Computed values

[r²SCAN+rVV10] fluorinated rutile SnO2(110), with 9.3 F per nm², ligand transfer F* + Hacac → acac* + HF, which hands acac to a top Sn atom (originally bonded to 5 O and 1 F), 1.29 nm² cell (remark: its electronic state is in doubt; sensitive to the slab's thickness): zero-point correction to the adsorption energy before reaction = -0.03 eV
[RPBE//rev-vdW-DF2] the reaction Si3H8* → SiH3SiH2* + SiH3* on Ni/Si-terminated NiSi(111) precovered with 1.9 dmap per nm², 1.54 nm² cell, dmap: 1-dimethylamino-2-propoxide (remark: the layer has a lower arrangement that the search missed; getting through the layer probably has a higher barrier; only an estimate, as no saddle converged; the clean surface's cell may differ in width): energy of the transition state less that on the clean surface, both relative to the gas = 0.51 eV
[r²SCAN+rVV10//rev-vdW-DF2] loss of one O atom from adsorbed MoO2 to the Mo(110) surface, leaving MoO* and O*, at a carbon precoverage of 7.1 atoms per nm², in-plane cell area 1.12 nm² (remark: the same calculation in rev-vdW-DF2 missed its lab check on clean surfaces' barriers; the surface itself rearranges; the layer has a lower arrangement that the search missed; the search may have missed a lower arrangement of the layer; may include a further rebuilding of the surface): activation barrier from the adsorbed reactant = 1.45 eV
[binary-encounter-Bethe (BEB) theory on Hartree-Fock orbitals with an ωB97M-V threshold] gaseous PdH(hfac), name: (hexafluoroacetylacetonato)hydridopalladium (remark: not checked against measurements): peak total electron-impact ionization cross section = 19.9 Å², electron energy at the peak of the ionization cross section = 108 eV
[HISS] 4H-SiC, nearest-neighbor V(Si)–F(i) pair, quasi-cubic Si site, spin moment 2 μB in charge state -1 and 1 μB in charge state -2 (remark: the spin is unsure; such values missed their lab check): vertical emission energy if radiative (electron capture at charge -1) = 0.35 eV, vertical photoionization energy (electron release from charge -2) = 1.33 eV, vertical emission energy if radiative (hole capture at charge -2) = 2.36 eV, vertical photoionization energy (hole release from charge -1) = 3.33 eV
[transition-state theory on HSE06-D3(BJ)//r²SCAN+rVV10 with a CCSD(T) cluster correction] β-Si3N4(0001) with 6.0 NH2 and 6.0 NH per nm², reaction N-SiH2(SiH3)* + NH3 → N-SiH2(NH2)* + SiH4 (co-reactant's ligand exchange; following N-H* + Si3H8 → N-SiH2(SiH3)* + SiH4; the grafted Si is bonded to one NH of the surface), 1.50 nm² cell (remark: r2SCAN+rVV10 missed its lab check on barriers): log10 of the rate of crossing the barrier in s⁻¹ (from the gas at 1 Torr, per free site, 100 °C) = -12.8, log10 of the rate of crossing the barrier in s⁻¹ (from the gas at 1 Torr, per free site, 200 °C) = -9.9, log10 of the rate of crossing the barrier in s⁻¹ (from the gas at 1 Torr, per free site, 300 °C) = -8.0, log10 of the rate of crossing the barrier in s⁻¹ (from the gas at 1 Torr, per free site, 400 °C) = -6.7, log10 of the rate constant of crossing the barrier in s⁻¹ (from the adsorbed state, 100 °C) = -5.6, log10 of the rate constant of crossing the barrier in s⁻¹ (from the adsorbed state, 200 °C) = -2.0
[HSE06] h-BN [P63/mmc], nearest-neighbor N(B)–H(i) pair, at the measured lattice, charge 0, spin 1/2, about Cs symmetry, nucleus: N with 1 N at 1.40 Å and 2 B at 1.44 to 1.48 Å, 1.4 Å from the atom with the most spin, mean of 2 alike: principal ¹⁴N hyperfine value (smallest in size) = -4.85 MHz, principal ¹⁴N hyperfine value (middle in size) = -5.71 MHz, principal ¹⁴N hyperfine value (largest in size) = 5.86 MHz, core-polarization part of the isotropic ¹⁴N hyperfine coupling = -2.74 MHz
[r2SCAN] Si on C's site near the interface of nitrided SiO2 on the polar faces of 4H-SiC, 6.4 Å into the 4H-SiC from interface 1, the Si face, (0001), of 4H-SiC against nitrided SiO2, at a site bonded to 4 Si (remark: one site in one model; one charge is only metastable; the same calculation in HSE06 missed its lab check): transition level above valence band of 4H-SiC (+2/+1) = -0.27 eV
[r2SCAN] amorphous Ga-Zn oxide (Ga:Zn = 1:2), O atom (bonded to 1 Ga and 2 Zn; 2.87 Å from the defect) at an O vacancy holding two H (charge 0; as two H on metals; the missing O was bonded to 2 Ga and 1 Zn; nearest metals Zn at 1.7 Å, Ga at 2.3 Å, Ga at 2.3 Å, Zn at 3.4 Å and Ga at 3.4 Å) (remark: such values missed their lab check; a learned potential made the glass): quadrupole coupling C_Q of ¹⁷O = 5.48 MHz, field-gradient asymmetry η = 0.55
[r²SCAN ΔSCF] gallium zinc oxide (amorphous, 2 Ga per 1 Zn), Ga atom (neighbours O at 1.84, 1.85 and 1.91 Å; H at 1.57 Å; nearest metal Zn at 2.96 Å; 1.57 Å from the defect) at interstitial H (charge -1; as H on metal; nearest metals Ga at 1.6 Å, Ga at 2.7 Å, Zn at 2.8 Å, Zn at 3.0 Å and Ga at 3.0 Å) (remark: not checked against measurements; a learned potential made the glass; usually not the lowest form at this charge; includes a lasting rearrangement of the glass; without the cell's charged background, about 0.2 eV higher per unit of positive charge): core-level Ga 2p binding-energy shift (relative to its element's mean in the defect-free film) = -0.44 eV
[HSE06] regular Si atom (as a self-trapping site) near the interface of SiO2 on Si3N4, distance to interface 1 = 5.4 Å, in a-Si3N4, N coordination number 4 (remark: one site in one model; the carrier is trapped on other atoms nearby; this method missed its lab check): isotropic Si-29 hyperfine coupling of the atom with the most spin (charge state -1) = -1052.6 MHz
[HSE06-D3(BJ)//r²SCAN+rVV10] α-quartz SiO2(0001) with 9.7 geminal silanols per nm², etch step (*O)2SiF(OH) + HF(g) + NH3(g) → (*O)SiF2(OH) + *OH + NH3(g) (HF breaking the Si-O back bond, with NH3 as the proton's relay), 1.44 nm² cell (remark: r2SCAN+rVV10 missed its lab check on barriers): activation barrier (from the adsorbed state) = 1.31 eV, transition-state energy (relative to the separated reactants) = -0.04 eV, reverse barrier (from an intermediate) = 0.59 eV, overall barrier (largest rise from any state to a later one, desorption included) = 1.31 eV
[HSE06] Ga DB (3 N back-bonds) with Si on the Ga site, SiO2 on polar Al0.25Ga0.75N, near-interface, 0.5 Å from interface 1 on the Al0.25Ga0.75N side, metal-face Al0.25Ga0.75N(0001) in contact with SiO2 (remark: one site in one model; this method missed its lab check): transition level above valence band of Al0.25Ga0.75N (+1/0) = 2.88 eV
[harmonic transition-state theory on rev-vdW-DF2] Langmuir–Hinshelwood step H2* + Cl* → HCl* + H* on the (211) surface of Rh precovered with 5.6 Cl per nm², in-plane cell area 1.07 nm² (remark: this method missed its lab check on clean surfaces' barriers): log10 of the forward rate constant in s⁻¹ (200 °C, per site at unit coverages) = 3.9, log10 of the forward rate constant in s⁻¹ (300 °C, per site at unit coverages) = 5.5, log10 of the forward rate constant in s⁻¹ (400 °C, per site at unit coverages) = 6.6, log10 of the backward rate constant in s⁻¹ (300 °C, per site at unit coverages) = 6.0
[RPBE on rescaled r²SCAN geometries] one additional Br atom incorporated in an amorphous Ti35Si22N43 matrix, energetically most favourable site in one cell, with titanium neighbours 2.52, 2.63, 2.69 and 2.71 Å away, ZPVE omitted (remark: not checked against measurements; a site's energy may be too low, if the glass itself settled; a most stable site has a host atom moved to another place, and a lower one may have been missed; a learned potential made the glass): solution energy at the most stable site (per atom, from Br2 gas) = 0.07 eV
[r2SCAN] amorphous 3:1:1 indium-gallium-zinc oxide, O atom (bonded to 3 In and 1 Zn; 3.04 Å from the defect) at interstitial H (charge -1; as a hydroxyl; nearest metals Zn at 2.3 Å, In at 2.5 Å, Zn at 2.5 Å, In at 2.7 Å and In at 3.0 Å) (remark: not checked against measurements; a learned potential made the glass; metals trap two of the electrons, and in HSE06 such forms are almost never as stable as charge +1; without the cell's charged background, about 0.2 eV higher per unit of positive charge; with the core hole its sign may differ): initial-state O 1s binding-energy shift (relative to its element's mean in the defect-free film) = 0.23 eV, initial-state O 1s binding-energy shift (relative to the same atom without the defect) = 0.01 eV
[HSE06 on r²SCAN geometries] amorphous In2O3, O atom (bonded to 4 In at 2.13 to 2.29 Å) (the higher in coupling of 2 such), defect-free, quenched sample 7 (remark: such values missed their lab check; a learned potential made the glass; the sign means little, as η is near 1): quadrupole coupling C_Q of ¹⁷O = -2.12 MHz
[HSE06] alpha-Al2O3 [R-3c], Os on Al's site, charge +1, spin 1, about C1 symmetry, nucleus: Os with 6 O at 1.94 to 2.02 Å, part of the defect and with the most spin (remark: not fully relaxed): net spin on the atom (in its Voronoi cell) = 1.494 electrons, net s spin on the atom (in its PAW sphere) = 0.077 electrons, net p spin on the atom (in its PAW sphere) = 0.012 electrons, net d spin on the atom (in its PAW sphere) = 1.498 electrons, net f spin on the atom (in its PAW sphere) = -0.011 electrons
[r²SCAN+rVV10] ZrO2 (monoclinic, P21/c) with anion-site fractions of 3.12% N and 3.12% Cl, fully relaxed Zr32O60N2Cl2 supercell: mean Born effective charge of Zr = 5.28 e, mean Born effective charge of O = -2.66 e, mean Born effective charge of N = -3.33 e, mean Born effective charge of Cl = -1.27 e
[r2SCAN] O vacancy with one H inside, in amorphous InSiO (cation ratio In:Si = 14:1), averaged across sites (remark: a learned potential made the glass; not checked against measurements; leaves out levels buried in the valence band, so may be too shallow; some of its traps are shallow in r2SCAN, and may ionise in a larger cell): filled Kohn-Sham defect level relative to the conduction band minimum (charge -1) = -0.01 eV
[r2SCAN] NiAl [Pm-3m], interstitial He, under 1 bar of He, if no compound forms (remark: not checked against measurements): log10 of the solubility in He atoms per host atom (100 °C) = -73.7, log10 of the solubility in He atoms per host atom (400 °C) = -43.2, log10 of the solubility in He atoms per host atom (800 °C) = -29.1
[PBEsol ΔSCF on HSE06 geometries] a-HfO2/a-In2O3 stack, Hf atom (bonded to 5 O at 1.90 to 2.17 Å; 3.1 Å from the defect's centre; 2.3 Å into the amorphous HfO2 from the interface) at an O vacancy with 2 La in place of 2 Hf beside it (charge 0; 1.6 Å into the amorphous HfO2 from the interface) in a stack (remark: atoms' shifts narrowly missed their lab check; one small model of the interface; includes a wider rearrangement of the stack; the frozen core made Hf's shifts 21% too large in test molecules): core-level Hf 4f binding-energy shift (relative to the mean line inside the amorphous HfO2 without the defect) = -0.23 eV, initial-state part of the Hf 4f shift (relative to the mean line inside the amorphous HfO2 without the defect) = -0.27 eV, final-state (screening) part of the Hf 4f shift (relative to the mean line inside the amorphous HfO2 without the defect) = 0.04 eV
[RPBE ΔSCF on r²SCAN+rVV10 geometries] clean (111) surface of platinum, O atom (bonded to H and C) of intact adsorbed acetic acid, 0.94 nm⁻² coverage (remark: not checked against measurements): core-level O 1s binding-energy shift (relative to O bonded to H and C in gaseous AcOH, after adding the adsorbate-free surface's work function) = -1.53 eV
[r2SCAN] amorphous Ga-Zn oxide (Ga:Zn = 1:1), O atom (neighbours Ga at 1.91 Å (which has 5 O), Zn at 2.01 Å (5 O), Zn at 2.06 Å (4 O), Zn at 2.07 Å (4 O); 2.72 Å from the defect) at an O vacancy (charge 0; the missing O was bonded to 2 Ga and 1 Zn; nearest metals Ga at 1.5 Å, Ga at 1.6 Å, Zn at 2.3 Å, Zn at 3.3 Å and Ga at 3.6 Å) (remark: not checked against measurements; a learned potential made the glass; with the core hole its sign may differ): initial-state O 1s binding-energy shift (relative to its element's mean in the defect-free film) = -0.13 eV, initial-state O 1s binding-energy shift (relative to the same atom without the defect) = 0.32 eV